{"formula": "aqueous-phase Ge–F bond cleavage in [GeF₄-F]⁻ by H2O with assistance from HF", "case": "associative pathway, 3 additional explicit waters, etchant concentration 1 mol/L", "xc": "ωB97M-V/C-PCM//B3LYP-D4", "remark": "this method missed its lab check; the change with temperature is unreliable", "log10 of the pseudo-first-order Eyring rate constant per bond in s⁻¹ at 80 °C and 1 mol/L etchant": 3.8}
{"formula": "Ga(OH)₂(H₂O)-PH₂ + Cl₂ reaction in water (Ga–P bond oxidation, cluster model of GaP)", "case": "stepwise oxidative pathway, 1 M etchant, 3 added explicit waters", "xc": "PBE0-D3(BJ)/SMD//B3LYP-D4", "remark": "this method missed its lab check; the change with temperature is unreliable; rough, as its top isn't a saddle; the metal has fewer neighbors than in many solids, so may react far more easily than its film; the metal may hold too few waters; ωB97M-V's barriers on metals are below measured ones", "log10 of the pseudo-first-order Eyring rate constant per bond in s⁻¹ at 80 °C and 1 mol/L etchant": 10.9}
{"formula": "the aqueous oxidation of the Ge-H bond of GeH3-H by peracetic acid", "case": "3 further explicit waters, etchant at 1 mol/L, one-step oxidation", "xc": "ωB97M-V/C-PCM//B3LYP-D4", "remark": "this method missed its lab check; the change with temperature is unreliable; B3LYP-D4 and ωB97M-V disagree, so the saddle may be misplaced; probably too high, as this functional overestimates saddles with a long O-O bond; ωB97M-V's barriers for Ge and SiGe are far above those from measured etch rates", "log10 of the pseudo-first-order Eyring rate constant per bond in s⁻¹ at 80 °C and 1 mol/L etchant": -9.9}
{"formula": "SiO₂ etching by aqueous HF₂⁻ plus NH₄⁺ (cluster Si(OSiH₃)₃-OH, Si-O bond broken)", "case": "associative route in 1 M pre-associated etchant with 3 extra explicit solvent waters", "xc": "ωB97M-V/C-PCM//B3LYP-D4", "remark": "this method missed its lab check; the change with temperature is unreliable", "common logarithm of the transition-state theory (TST) rate per bond per second with 1 molar pre-associated etchant at 80 °C": 2.4}